formula; space group; system; method; remark; result
luzonite Ga0.75Al0.25As; P-43m, #215; Si_As, ordered alloy; HSE06; "may be too deep; not checked against measurements"; "(0/-) level relative to the valence band maximum 0.24 eV; (0/-) level's depth below the conduction band minimum 1.43 eV"
LiTaO3; R3c, #161; LiNbO3-type, equibiaxial tensile strain in the (0001) plane, relaxed along the plane normal; r2SCAN; past the first instability in r2SCAN; "elastic strain energy per atom under a biaxial strain of 8% 79.5 meV per atom; elastic strain energy per atom under a biaxial strain of 10% 115.5 meV per atom"
wurtzite ZnO(10-10) bearing 11.9 F per nm² after fluorination; -; "Cl atom (in AlCl2; bonded to Al; Cl-Al 2.08 Å) of reacted AlCl3 (split into AlCl2 (on F and O) and Cl (on Zn)), at a coverage of 0.75/nm²"; PBEsol ΔSCF on r2SCAN+rVV10 geometries; "not checked against measurements; the surface is metastable, as it has a lower form; other products may be lower"; Cl 2p3/2 binding energy shift relative to Cl bonded to Al in gas-phase AlCl3 -1.40 eV
(001)Ge/GeO2 structure (model no. 2); -; "Ge atom (bonded to 5 O at 1.78 to 1.88 Å; 1.9 Å from the defect's centre; 5.0 Å into the amorphous GeO2 from the interface) at an O dangling bond (backed by one Ge) (charge -1; 4.4 Å into the amorphous GeO2 from the interface) in a stack"; PBEsol ΔSCF on HSE06 geometries; "atoms' shifts narrowly missed their lab check; one small model of the interface; includes this model's interface dipole"; "Ge 2p core-level shift relative to the mean binding energy inside defect-free Ge 0.92 eV; initial-state (IS) core-level shift ΔE_IS of Ge 2p, with the mean binding energy inside the defect-free germanium taken as zero -0.95 eV; Ge 2p BE shift due to core-hole screening, relative to the mean line inside the Ge in the absence of the defect 1.87 eV"